DFT results

- NiCu3In2 [P-3m1], +1.2% biaxial strain in the (10-10) plane: DFT-r2SCAN D(E) averaged from about 0.2 eV below to about 0.2 eV above EF 0.296 states/eV per atom, energy relative to the unstrained structure 1.784 meV atom⁻¹, average in-plane stress (tensile positive) 1.759 GPa